Calculated properties

compound; functional; result
ε-GaSe (0001) grown on orthorhombic K2Se3 (110); r2SCAN+rVV10 with HSE06 band edges; "valence offset (film less substrate) -0.518 eV; conduction offset (film less substrate) -0.221 eV"
Fdd2 Ba3P4(100) on P63/mmc MoSe2(0001); r2SCAN+rVV10; "work of separation 0.223 J/m²; shortest distance across 2.90 Å; interface dipole -1.21 eV"